Simulation summary

formula & symmetry & system & method & remark & result \\
\hline
Ca$_2$As & I4/mmm, tetragonal & holes & r2SCAN with spin–orbit coupling & The undoped crystal's own electrons and holes change the coefficient by 10 μV/K or more up to 10²¹ per cm³ at 300 K, up to 10²¹ at 600 K and up to 10²¹ at 900 K, and the second set's often at heavier doping and lower temperature too. Those values, of which some even have their sign reversed, hang on the overlap, and on giving electrons and holes the same relaxation time. r2SCAN can close a real gap. HSE06 gives these bands a gap of 0.39 eV & thermoelectric power at 600 K and a carrier density of 1e+18 cm⁻³ -25 μV K⁻¹; thermoelectric power at 600 K and a carrier density of 1e+19 cm⁻³ -24 μV K⁻¹; thermoelectric power at 600 K and a carrier density of 1e+20 cm⁻³ -11 μV K⁻¹; thermoelectric power at 600 K and a carrier density of 1e+21 cm⁻³ 62 μV K⁻¹ \\
SmVO4 & I41/amd & holes & r2SCAN with spin–orbit coupling & - & thermoelectric power at 600 K and a carrier density of 1e+18 cm⁻³ 852 μV K⁻¹; thermoelectric power at 600 K and a carrier density of 1e+19 cm⁻³ 653 μV K⁻¹; thermoelectric power at 600 K and a carrier density of 1e+20 cm⁻³ 455 μV K⁻¹; thermoelectric power at 600 K and a carrier density of 1e+21 cm⁻³ 260 μV K⁻¹ \\
paratellurite (tellurium dioxide) & - & electrons & r2SCAN with spin–orbit coupling & - & thermoelectric power at 600 K and a carrier density of 1e+18 cm⁻³ -738 μV K⁻¹; thermoelectric power at 600 K and a carrier density of 1e+19 cm⁻³ -540 μV K⁻¹; thermoelectric power at 600 K and a carrier density of 1e+20 cm⁻³ -343 μV K⁻¹; thermoelectric power at 600 K and a carrier density of 1e+21 cm⁻³ -153 μV K⁻¹ \\
defect chalcopyrite HgGa2S4 & I-4 & electrons & HSE06 with spin–orbit coupling & - & thermoelectric power at 600 K and a carrier density of 1e+18 cm⁻³ -392 μV K⁻¹; thermoelectric power at 600 K and a carrier density of 1e+19 cm⁻³ -203 μV K⁻¹; thermoelectric power at 600 K and a carrier density of 1e+20 cm⁻³ -67 μV K⁻¹ \\
orthorhombic barium germanate & - & electrons & r2SCAN with spin–orbit coupling & - & thermoelectric power at 600 K and a carrier density of 1e+18 cm⁻³ -475 μV K⁻¹; thermoelectric power at 600 K and a carrier density of 1e+19 cm⁻³ -280 μV K⁻¹; thermoelectric power at 600 K and a carrier density of 1e+20 cm⁻³ -112 μV K⁻¹ \\
K$_3$SeO$_4$F & I4/mcm, tetragonal & electrons & r2SCAN with spin–orbit coupling & - & thermoelectric power at 600 K and a carrier density of 1e+18 cm⁻³ -530 μV K⁻¹; thermoelectric power at 600 K and a carrier density of 1e+19 cm⁻³ -333 μV K⁻¹; thermoelectric power at 600 K and a carrier density of 1e+20 cm⁻³ -152 μV K⁻¹; thermoelectric power at 600 K and a carrier density of 1e+21 cm⁻³ -41 μV K⁻¹ \\
monoclinic ZrO2 & P21/c & electrons & r2SCAN with spin–orbit coupling & - & thermoelectric power at 600 K and a carrier density of 1e+18 cm⁻³ -709 μV K⁻¹; thermoelectric power at 600 K and a carrier density of 1e+19 cm⁻³ -510 μV K⁻¹; thermoelectric power at 600 K and a carrier density of 1e+20 cm⁻³ -314 μV K⁻¹; thermoelectric power at 600 K and a carrier density of 1e+21 cm⁻³ -137 μV K⁻¹ \\
Na2(NH3)2B12H12 & P-3m1 & electrons & HSE06 with spin–orbit coupling & - & thermoelectric power at 600 K and a carrier density of 1e+18 cm⁻³ -491 μV K⁻¹; thermoelectric power at 600 K and a carrier density of 1e+19 cm⁻³ -295 μV K⁻¹; thermoelectric power at 600 K and a carrier density of 1e+20 cm⁻³ -122 μV K⁻¹ \\
Zn2SnGeAs4 & I-4 & holes & r2SCAN with spin–orbit coupling & The undoped crystal's own electrons and holes change the coefficient by 10 μV/K or more up to 10¹⁸ per cm³ at 600 K and up to 10¹⁹ at 900 K, and the second set's often at heavier doping and lower temperature too. Those values, of which some even have their sign reversed, hang on the gap, and on giving electrons and holes the same relaxation time. r2SCAN usually makes a gap too narrow. HSE06 gives these bands a gap of 0.82 eV & thermoelectric power at 600 K and a carrier density of 1e+18 cm⁻³ 428 μV K⁻¹; thermoelectric power at 600 K and a carrier density of 1e+19 cm⁻³ 356 μV K⁻¹; thermoelectric power at 600 K and a carrier density of 1e+20 cm⁻³ 184 μV K⁻¹; thermoelectric power at 600 K and a carrier density of 1e+21 cm⁻³ 75 μV K⁻¹ \\
SnBaGe$_3$O$_9$ & P$\bar{6}$c2, hexagonal & holes & r2SCAN with spin–orbit coupling & - & thermoelectric power at 600 K and a carrier density of 1e+18 cm⁻³ 779 μV K⁻¹; thermoelectric power at 600 K and a carrier density of 1e+19 cm⁻³ 581 μV K⁻¹; thermoelectric power at 600 K and a carrier density of 1e+20 cm⁻³ 382 μV K⁻¹; thermoelectric power at 600 K and a carrier density of 1e+21 cm⁻³ 183 μV K⁻¹ \\
NbScMg$_2$O$_6$ & R3, rhombohedral & holes & HSE06 with spin–orbit coupling & - & thermoelectric power at 600 K and a carrier density of 1e+18 cm⁻³ 790 μV K⁻¹; thermoelectric power at 600 K and a carrier density of 1e+19 cm⁻³ 592 μV K⁻¹; thermoelectric power at 600 K and a carrier density of 1e+20 cm⁻³ 395 μV K⁻¹; thermoelectric power at 600 K and a carrier density of 1e+21 cm⁻³ 212 μV K⁻¹ \\
ZrAlSbO$_6$ & P4$_2$nm, tetragonal & electrons & HSE06 with spin–orbit coupling & - & thermoelectric power at 600 K and a carrier density of 1e+18 cm⁻³ -595 μV K⁻¹; thermoelectric power at 600 K and a carrier density of 1e+19 cm⁻³ -398 μV K⁻¹; thermoelectric power at 600 K and a carrier density of 1e+20 cm⁻³ -211 μV K⁻¹; thermoelectric power at 600 K and a carrier density of 1e+21 cm⁻³ -84 μV K⁻¹ \\